Simulation summary

Q: What does HSE06+D3 give for monoclinic Se₁₀Sn₂TiZr₂ [C2/m]?
A: The computed smallest direct gap is 1.141 eV.

Task: estimate the TM result for the (110) cubic AgPdZn₂ surface [Fm-3m] (10.8 Å film) (remark: doubtful: it includes the strain energy of another functional's geometry).
Answer: surface energy 1.45 J/m2

Task: estimate the LDA result for orthorhombic BaGe₃Pt [Fmm2].
Answer: density of states within about 0.4 eV of the Fermi level 0.331 states/eV per atom

Q: What does r²SCAN give for a barium atom occupying a sodium lattice site (Ba_Na) in cubic H₆LaNaOs [F-43m] (1 in 8) (remark: doubtful: the moment doesn't fit the electron count, so bands are partly filled on this k-mesh)?
A: The net spin moment of the cell is 0.777 μB and the largest spin moment on one atom is 0.026 μB.

Q: What does PET-OMat-S (machine-learned potential) give for tetragonal Ag₄Sn [I4/m]?
A: The volume is 19.1 Å³/atom.

Q: What does PET-OMat-S (machine-learned potential) give for the (101) surface of Sr4IrAu [P4/mmm] (16.9 Å film)?
A: The surface energy is 0.31 J/m2.

Task: estimate the r2SCAN+SOC result for a bismuth atom occupying an indium lattice site (Bi_In) in hexagonal InNZr₂ [P6₃/mmc] (1 in 8).
Answer: substitution energy 0.72 eV

Q: What does r2SCAN+SOC give for orthorhombic BaGa₂Si₂ [Cmcm]?
A: The formation energy is -0.38 eV/atom.

Task: estimate the HSE06 result for the (101) tetragonal AuIn₂Sc₃ surface [P4/mmm] (12.7 Å film).
Answer: density of states within about 0.2 eV of the Fermi level 0.464 states/eV per atom

Task: estimate the HSE06 result for monoclinic B₄Mg₁₁MnN₁₂ [Cm] (close pair).
Answer: computed widest gap near the Fermi level 0.790 eV, computed gap between filled and empty levels 0.790 eV, net spin moment of the cell 8 μB and largest spin moment on one atom 4.078 μB

Q: What does PBEsol give for the (100) tetragonal Co₂CsP₂ surface [I4/mmm] (3.6 Å film)?
A: The density of states within about 0.2 eV of the Fermi level is 1.128 states/eV per atom.

Q: What does PBEsol give for the (100) orthorhombic Mo₃Ta₃W₂ surface [Immm] (8.0 Å film)?
A: The surface energy is 3.79 J/m2.